Calculated properties

## ZnInPO [Pmc2_1], -2.25% uniaxial strain along [100], other dimensions held
v2-sregTM results
calculated Eg: 0.00 eV

## In2BAl2P5 [I-4m2]
rMGGAC results
calculated Eg: 1.30 eV

## Mn2FeRh2CoAl2 [P-4m2]
r2SCAN results
calculated Eg: 0.00 eV

## NaPbLaBr6 [P3]
HSE03 results
calculated Eg: 4.09 eV

## HfO2 [P4_2/nmc], +3% shear strain between [001] and [110]
r2SCAN0 results
calculated Eg: 7.52 eV
lab value: unstrained HfO2 (phase not stated): band gap = 5.68 eV

## C10H8N2S2 [P2_1/c], at 1.5 GPa
rVV10 results
calculated Eg: 2.43 eV

## GeBiSbTe4, sheet, +2.4% biaxial strain in its plane
HSEsol results
calculated Eg: 0.33 eV

## MgCdSe2 [P4/mmm]
HISS results
calculated Eg: 0.73 eV

## GaBr2 [C2/m]
GW (G0W0@r2SCAN) results
calculated Eg: 4.44 eV

## CoIn2 [Fddd], +0.75% uniaxial strain along [001]
AM05 results
calculated Eg: 0.00 eV

## Ru7Pt [Fmm2], +2% uniaxial strain along [010]
WC results
calculated Eg: 0.00 eV

## MnP-type PdSi, at 3 GPa
HSE12 results
calculated Eg: 0.00 eV
lab value: PdSi (B31, Pnma) at ambient pressure: band gap = 0 eV (a metal, no gap)

## ZrNb3Se8 [R-3m], +2.4% biaxial strain in the (0001) plane
rev-vdW-DF2 results
calculated Eg: 0.00 eV

## CsRbNiBr5 [Imm2]
PBEsol+DMFT results
calculated Eg: 0.38 eV

## Cu3Bi [P63/mmc]
OFR2 results
calculated Eg: 0.00 eV

## TiPt3S3Te4Se [Cm]
TM results
calculated Eg: 0.00 eV

## AuCl3 [P2_1/c], at 1 GPa
HSE06+D3 results
calculated Eg: 2.49 eV

## Ru2Ge3 [R-3c], -0.5% biaxial strain in the (10-10) plane
mTASK results
calculated Eg: 0.31 eV
lab value: unstrained Ru2Ge3 (tetragonal (high-temperature), P-4c2): band gap = 0.34 eV (high-temperature phase, from resistivity, resistivity vs temperature)

## hcp Al [P6_3/mmc], at 5 GPa
AM05 results
calculated Eg: 0.00 eV
lab value: Al (Fm-3m) at ambient pressure: band gap = 0 eV (a metal, no gap)

## Ta7Co6 μ phase, at 6 GPa
r2SCAN results
calculated Eg: 0.00 eV

## Ta2Ru [C2/m]
r2SCAN results
calculated Eg: 0.00 eV

## KIBr2 [R-3m]
PBE0-1/3+SOC results
calculated Eg: 4.00 eV

## Cu2InAlO4 [P2/m], -0.5% biaxial strain in the (100) plane
r2SCAN results
calculated Eg: 1.40 eV

## TaHf7N4 [P3m1]
PBEsol results
calculated Eg: 0.00 eV